Q: What does r²SCAN give for a F–Cl defect pair (F_i–Cl_O) in monoclinic ZrO2 (net charge +2, at the O lattice position having 3 Zr atoms 2.05 to 2.16 Å away) (remark: such values missed their lab check, which had only other elements)?
A: The initial-state Zr 3d core-level shift ΔE_B with respect to the perfect crystal for the atom at 2.1 Å from the defect centre is 0.72 eV, the initial-state Zr 3d core-level shift ΔE_B with respect to the perfect crystal for the atom at 2.3 Å from the defect centre is 0.71 eV, the initial-state Zr 3d core-level shift ΔE_B with respect to the perfect crystal for the atom at 2.8 Å from the defect centre is 0.59 eV and the initial-state Zr 3d core-level shift ΔE_B with respect to the perfect crystal for the atom at 3.5 Å from the defect centre is 0.60 eV.